Q: What does LC-ωPBE give for Ca₂PbO₃ [P3̄m1]?
A: The calculated energy gap is 7.65 eV.

Q: What does PET-OMat-S (machine-learned potential) give for W₇Ni [Im3̄m]?
A: The bulk elastic modulus is 273 GPa.

Q: What does HSE12s give for AlGa3TeSeS2 [P1] (P1 order with 50% unlike pairs) (remark: doubtful: it includes the strain energy of another functional's geometry)?
A: The total energy with respect to the Cm-ordered phase is 11.92 meV/atom.

Task: estimate the DFT-HSE06 result for ZnTe.
Answer: calculated direct gap E_g,dir 2.280 eV
In experiments on it, the band gap is 2.2 eV (sphalerite).

Q: What does rev-vdW-DF2 give for In₂HfBr₅I [I4mm]?
A: The ΔH_f is -1.29 eV atom⁻¹.

Task: estimate the TPSS result for Ba2MoWO8 [I-4] (remark: doubtful: it includes the strain energy of another functional's geometry).
Answer: ΔH_f -2.56 eV atom⁻¹

Task: estimate the DFT-PBEsol result for B20 CoGe [P213] (-3.6% biaxial strain in the (001) plane).
Answer: strain energy E_s 32.64 meV/atom and mean biaxial stress (tension positive) -12.48 GPa

Task: estimate the MS0 result for Hf6Co4Cu5Au [Amm2] (-2.4% uniaxial strain along [001], other dimensions held).
Answer: electronic density of states near the Fermi level (within about 0.4 eV) 0.712 states/eV per atom